With PET-OMat-S (machine-learned potential), we obtain for CaZnGa2Si (Imm2) an energy of formation of -0.30 eV per atom.
With DFT (LDA), we obtain for ordered Cd0.75Hg0.25Se0.25Te0.75 (#160) an energy of formation of -0.32 eV per atom.
With r2SCAN+SOC, we obtain for Mg2Zn4Se5Te (P3) an energy of formation of -0.98 eV per atom.
With DFT-PBEsol, we obtain for Au2AgIn (I4/mmm) an energy of formation of -0.14 eV per atom.
With MACE-MPA-0 (machine-learned potential), we obtain for AgLaSSe (#166) an energy of formation of -1.39 eV per atom.
With DFT-r2SCAN, we obtain for Ba2O6ScSn (#225) an energy of formation of -2.79 eV per atom.
With OFR2, we obtain for AuNiSn2 (#164) an energy of formation of -0.24 eV per atom.
With DFT-r2SCAN, we obtain for ordered Sn0.5Ge0.125Si0.375 (#160) an energy of formation of 0.20 eV per atom.
With DFT-r2SCAN, we obtain for AsBa2O6Sb (#225) an energy of formation of -2.09 eV per atom.
Calculations on ordered Ga0.25In0.75Sb0.75As0.25 (#25) with DFT (LDA) yield an energy of formation of -0.10 eV per atom.
Calculations on Cl6InLiNa2 (#146) with DFT-r2SCAN yield an energy of formation of -1.81 eV per atom.
Calculations on CNbTi (#59) with PET-MAD-S 1.6 (machine-learned potential) yield an energy of formation of -0.66 eV per atom.
With MACE-MPA-0 (machine-learned potential), we obtain for ordered Cd0.75Zn0.25O (#65) an energy of formation of -1.19 eV per atom.
With DFT-r2SCAN, we obtain for ordered Cs0.5K0.5Se3At (#146) an energy of formation of -0.44 eV per atom.
Calculations on MnNbPt2 (#123) with MS-B86bl yield an energy of formation of -0.64 eV per atom.
Calculations on Ag2InLaO4 (#164) with SevenNet-0 (machine-learned potential) yield an energy of formation of -1.59 eV per atom.